Calculated properties

When a ZnYMgCa(110) slab [No. 216] (10.4 Å thick film) is calculated with AM05, the N(E) within ~0.2 eV of EF is 0.866 states/eV per atom. When Pd3Fr2Te4 [No. 69] is calculated with PET-MAD-S 1.6 (machine-learned potential) (remark: without LO-TO splitting), the maximum zone-center phonon frequency (no LO-TO splitting) is 198 cm⁻¹. We ran DFT (LDA) on Ni3C [R-3c] (remark: doubtful: it includes the strain energy of another functional's geometry) and found that its formation energy per atom is 0.01 eV atom⁻¹. In the lab, Ni3C (hexagonal, R-3c) shows a formation enthalpy of 36 kJ/mol (298 K). When a germanium dopant on a carbon site (site 2 of 5) in MoTa2Zr2C5 [No. 44] (1 of 15 replaced) is calculated with PET-MAD-S 1.6 (machine-learned potential), the ΔE_sub is 2.12 eV.